Simulation summary

compound & symmetry & case & functional & remark & surface energy [J/m²] \\
\hline
V$_{4}$SiSe$_{8}$ & F$\bar{4}$3m & (001) slab, 14.9 Å film & GGA-PBEsol & - & 0.35 \\
wurtzite CdSe & P63mc & (10-10) surface, 11.2 Å film & r²SCAN & - & 0.32 \\
LaCoO3 & Pnma & (100) surface, 10.6 Å film & HSE & doubtful: it includes the strain energy of another functional's geometry & 1.16 \\
Au$_{3}$Cu & P6$_{3}$/mmc & (0001) slab, 11.7 Å film & r²SCAN & - & 0.90 \\
Bi3AsSe3 & P21/m & (010) surface, 8.4 Å film & r²SCAN & - & 0.28 \\
Ba$_{2}$AuP & R$\bar{3}$m & (11$\bar{2}$0) slab, 18.5 Å film & mBEEF & doubtful: it includes the strain energy of another functional's geometry & 0.57 \\
Ti$_{4}$MoBi & C2/m & (110) slab, 12.9 Å film & HSE & doubtful: it includes the strain energy of another functional's geometry & 1.76 \\
L21 TaNi$_{2}$Al & - & (110) slab, 10.5 Å film & r²SCAN & - & 2.20 \\